First-principles data

1. bare a-InGaZnO4 surface, surface Ga atom (bonded to 4 O, and to N of the adsorbate; 2.0 Å below the adsorbate-free surface's top heavy atom) beside intact adsorbed Sn(NMe2)4, coverage 0.86 per nm²: r2SCAN ΔSCF on r2SCAN+rVV10 geometries (remark: its lab check passed, but had no case like this; one small patch, and a learned potential made the glass) core-level Ga 2p3/2 binding-energy shift (relative to the substrate's own line) 0.15 eV, initial-state part of the Ga 2p3/2 shift (relative to the substrate's own line) 0.06 eV, final-state (screening) part of the Ga 2p3/2 shift (relative to the substrate's own line) 0.09 eV